CsAgTe (cesium silver telluride) (R-3), (4-3-11) surface by r2SCAN+rVV10 (remark: perhaps lowered by a distortion) → surface energy γ 0.31 J/m^2
Ta5CN4 (P-6m2), (10-11) surface by r2SCAN meta-GGA → surface energy γ 3.00 J/m^2
TcN (Pm-3m), (100) surface by r2SCAN meta-GGA → surface energy γ 1.65 J/m^2
Pb3InRu4O14 (C2), (001) surface by r2SCAN meta-GGA → surface energy γ 1.02 J/m^2
RaCu2ThS4 (radium copper thorium sulfide) (C2/m), (10-1) surface by r2SCAN meta-GGA → surface energy γ 0.41 J/m^2
CaLa2Ga (P4/mmm), (001) surface by r2SCAN meta-GGA → surface energy γ 0.70 J/m^2
VO2Cl (vanadium dioxychloride) (P4/n), (100) surface by r2SCAN+rVV10 → surface energy γ 0.21 J/m^2
Ca2Li10Se4Te3(0001) surface (P-3m1) by r2SCAN+rVV10 → surface energy γ 0.40 J/m^2